First-principles data

At the HSE06 level, the titanium tungsten aluminum carbide TiW$_{5}$Al$_{2}$C$_{4}$ in No. 156 shows a density of states within about 0.4 eV of the Fermi level of 0.485 states/eV per atom.
According to r2SCAN+rVV10, TiMo$_{3}$S$_{2}$Se$_{6}$ in No. 156 ((0001) plane strained biaxially by -1.5%) has a density of states within about 0.4 eV of the Fermi level of 0.129 states/eV per atom.
According to SCAN+rVV10, Ba$_{2}$Y$_{2}$LiAg$_{3}$ intermetallic in No. 107 (remark: doubtful: the cell isn't fully relaxed) has a density of states within about 0.4 eV of the Fermi level of 0.809 states/eV per atom.
At the rVV10 level, ordered PdSe$_{0.75}$S$_{1.25}$ in No. 156 shows a density of states within about 0.4 eV of the Fermi level of 0.387 states/eV per atom.
According to GGA-PBEsol, the hafnium zirconium vanadium nitride Hf$_{2}$Zr$_{3}$VN$_{6}$ in No. 189 has a density of states within about 0.4 eV of the Fermi level of 0.382 states/eV per atom, a spin polarisation near the Fermi level of 6.19 %, a shear modulus (Hill average) of 152.6 GPa, a Young's modulus (Hill average) of 384.3 GPa, an elastic constant C11 of 505.1 GPa and an elastic constant C12 of 156.6 GPa.
According to r2SCAN+rVV10, FePtNi2B2 in Fmm2 has a density of states within about 0.4 eV of the Fermi level of 0.635 states/eV per atom, a spin polarisation near the Fermi level of -29.12 % and a largest spin moment on one atom of 2.670 μB.
At the HSE06 level, Pb$_{5}$Ge$_{4}$Si$_{3}$ in No. 156 (with the lattice vectors of Sn$_{5}$Ge$_{4}$Si$_{3}$) shows a density of states within about 0.4 eV of the Fermi level of 0.174 states/eV per atom.
According to HSE06, LiLuZn intermetallic in No. 189 has a density of states within about 0.4 eV of the Fermi level of 0.605 states/eV per atom.
At the optB88-vdW level, the niobium selenide Nb$_{2}$Se in No. 129 shows a density of states within about 0.4 eV of the Fermi level of 0.594 states/eV per atom.
At the mBEEF level, NiCoS2 in P-4m2 shows a density of states within about 0.4 eV of the Fermi level of 0.658 states/eV per atom, a spin polarisation near the Fermi level of 7.79 % and a largest spin moment on one atom of 1.958 μB.
According to r²SCAN, Nb$_{6}$CN$_{5}$ in No. 162 has a density of states within about 0.4 eV of the Fermi level of 0.284 states/eV per atom.
According to WC, Pt$_{5}$Sn intermetallic in No. 2 has a density of states within about 0.4 eV of the Fermi level of 0.807 states/eV per atom.
According to HSE06, Sc$_{2}$PdZn intermetallic in No. 123 has a density of states within about 0.4 eV of the Fermi level of 0.508 states/eV per atom.
At the HSE06 level, the lead germanide PbGe$_{2}$ in No. 8 shows a density of states within about 0.4 eV of the Fermi level of 0.073 states/eV per atom.
At the LAK level, AgPSe in No. 62 shows a density of states within about 0.4 eV of the Fermi level of 0.095 states/eV per atom.
At the GGA-PBEsol level, the ruthenium germanide RuGe in No. 62 shows a density of states within about 0.4 eV of the Fermi level of 0.776 states/eV per atom and a highest zone-centre vibration of the computed cell of 276.7 cm⁻¹.
According to optB86b-vdW, the niobium selenide NbSe$_{2}$ in No. 194 has a density of states within about 0.4 eV of the Fermi level of 0.632 states/eV per atom.
At the BEEF-vdW level, the silver indium selenide AgInSe$_{2}$ in No. 12 shows a density of states within about 0.4 eV of the Fermi level of 0.310 states/eV per atom.
At the GGA-PBEsol level, Mg2CdSc6In3 in C2/m shows a density of states within about 0.4 eV of the Fermi level of 0.891 states/eV per atom, a shear modulus (Hill average) of 36.50 GPa, a Young's modulus (Hill average) of 92.70 GPa, a highest zone-centre vibration of the computed cell of 285.4 cm⁻¹, a Poisson's ratio (Hill average) of 0.270 and a longitudinal speed of sound in a polycrystal of 4.834 km/s.
According to HSE06, W2TiMoSe8 in Pmm2 has a density of states within about 0.4 eV of the Fermi level of 0.205 states/eV per atom.
According to BLYP, InBiSbTe in P-1 has a density of states within about 0.4 eV of the Fermi level of 0.353 states/eV per atom.
At the AM05 level, ordered FeSn$_{0.5}$Si$_{0.5}$ in No. 71 shows a density of states within about 0.4 eV of the Fermi level of 0.720 states/eV per atom.
At the SOGGA level, Ta$_{9}$Sn$_{2}$Pb intermetallic in No. 12 shows a density of states within about 0.4 eV of the Fermi level of 0.691 states/eV per atom.
According to r2SCAN+SOC, Hf8Rh2AgAu in I4/mmm (-2% biaxial strain in the (110) plane) has a density of states within about 0.4 eV of the Fermi level of 0.567 states/eV per atom.
At the OFR2 level, La2Lu3ZrGa4 in C222 shows a density of states within about 0.4 eV of the Fermi level of 0.907 states/eV per atom.
At the GGA-PBEsol level, the tantalum titanium carbide Ta$_{3}$TiC$_{2}$ in No. 164 shows a density of states within about 0.4 eV of the Fermi level of 0.582 states/eV per atom, a highest zone-centre vibration of the computed cell of 705.4 cm⁻¹ and an energy of mixing from Ti2C and Ta2C in the P-3m1 structure of 1.123 meV/atom.
According to vdW-DF, the molybdenum aluminum gallium antimonide Mo$_{3}$Al$_{2}$GaSb$_{3}$ in No. 42 has a density of states within about 0.4 eV of the Fermi level of 0.257 states/eV per atom and an energy of mixing from MoAlSb and MoGaSb in the I4mm structure of 2.254 meV/atom.
According to OFR2, Mo3C2P in R32 has a density of states within about 0.4 eV of the Fermi level of 0.297 states/eV per atom and an energy of mixing from MoP and MoC in the P-6m2 structure of 197.3 meV/atom.
According to r2SCAN+D3(BJ), YCuIn intermetallic in No. 189 has a density of states within about 0.4 eV of the Fermi level of 0.463 states/eV per atom.
According to GGA-PBEsol, Zn3Sn3Sb4P2 in Cm (remark: doubtful: it relaxed to a cell whose proportions differ from the given one's by over 8%) has a density of states within about 0.4 eV of the Fermi level of 0.144 states/eV per atom and an energy of mixing from ZnSnP2 and ZnSnSb2 in the R3m structure of 21.63 meV/atom.
According to HSE12s, Ga$_{4}$AlP$_{2}$Bi$_{3}$ in No. 8 has a density of states within about 0.4 eV of the Fermi level of 0.022 states/eV per atom.
According to r²SCAN, Cd$_{3}$Be$_{3}$S$_{5}$Te in No. 156 has a density of states within about 0.4 eV of the Fermi level of 0.042 states/eV per atom.